Simulation summary

Task: estimate the GGA-PBEsol result for a single adsorbed Cu atom on Cu(111) surface-alloyed with Ru to 25% of the top layer (remark: the same calculation in r2SCAN+rVV10 missed its lab check on metal adatoms; the added element's arrangement is assumed).
Answer: E_ads (vs. isolated atom, negative = bound) -3.238 eV